DFT results

Q: What does DFT-r2SCAN give for tantalum carbide (TaC) (Fm-3m) (remark: not checked against measurements)?
A: The bulk ballistic conductance per area at 300 K (along [011]) is 1.07 ×10¹⁵ S/m².